Calculated properties

[hybrid DFT (HSE06)] AlN, Al-site Sc adjacent to Al-site Zr, charge -1, spin 1, about Cs symmetry, nucleus: Al with 4 N at 1.87 to 1.88 Å, 2.89 Å from the atom with the most spin, mean of 2 alike (remark: the isotropic part lacks core polarization): isotropic hyperfine parameter a for ²⁷Al = 3.40 MHz, axial part b of the aluminum-27 hyperfine interaction (A∥ = A_iso + 2b) = 0.79 MHz